| Crystal | Functional | Remark | Result |
|---|---|---|---|
| amorphous tantalum niobium zirconium gallium oxide (Nb/(Ta+Nb+Zr+Ga) = 0.22, Zr/(Ta+Nb+Zr+Ga) = 0.1, Ga/(Ta+Nb+Zr+Ga) = 0.09) | r2SCAN+rVV10 | a learned potential made the glass | isochoric specific heat capacity from harmonic phonons at 500 K 0.408 J/g·K; isochoric specific heat capacity from harmonic phonons at 600 K 0.424 J/g·K |
| amorphous Si0.761N0.239:H (8 at.% H, mass density 2.144 g cm⁻³) | r2SCAN+rVV10 | a learned potential made the glass | isochoric specific heat capacity from harmonic phonons at 100 K 0.273 J/g·K; isochoric specific heat capacity from harmonic phonons at 150 K 0.445 J/g·K; isochoric specific heat capacity from harmonic phonons at 200 K 0.580 J/g·K; isochoric specific heat capacity from harmonic phonons at 250 K 0.682 J/g·K; isochoric specific heat capacity from harmonic phonons at room temperature 0.759 J/g·K; isochoric specific heat capacity from harmonic phonons at 400 K 0.861 J/g·K |
| amorphous hafnium zirconium tantalum aluminum oxide (Zr/(Hf+Zr+Ta+Al) = 0.28, Ta/(Hf+Zr+Ta+Al) = 0.13, Al/(Hf+Zr+Ta+Al) = 0.12) | r2SCAN+rVV10 | a learned potential made the glass | isochoric specific heat capacity from harmonic phonons at 500 K 0.394 J/g·K; isochoric specific heat capacity from harmonic phonons at 600 K 0.408 J/g·K |
| amorphous Ga66Zn18In8Sn8 oxide | r2SCAN+rVV10 | a learned potential made the glass | isochoric specific heat capacity from harmonic phonons at 100 K 0.199 J/g·K; isochoric specific heat capacity from harmonic phonons at 150 K 0.293 J/g·K; isochoric specific heat capacity from harmonic phonons at 200 K 0.366 J/g·K; isochoric specific heat capacity from harmonic phonons at 250 K 0.421 J/g·K; isochoric specific heat capacity from harmonic phonons at room temperature 0.463 J/g·K; isochoric specific heat capacity from harmonic phonons at 400 K 0.516 J/g·K |